Simulation summary

Crystal; Space group; Case; Functional; Remark; Calculated band gap [eV]; lab value
InSc₂Y₃N₆; P2/m; ε_[100] = +0.75%, uniaxial; HSEsol; -; 1.53; -
hexagonal yttrium orthoaluminate; P6₃/mmc; -; PBE0@PBE; -; 5.97; -
antifluorite magnesium germanide; -; -; GGA-PBEsol; doubtful: the gap is so narrow that the bands may be crossed or inverted; 0.08; band gap = 0.53 eV (300 K, indirect)
Hg3STe2; P3m1; +1.5% uniaxial strain along [0001]; HSE; -; 0.00; -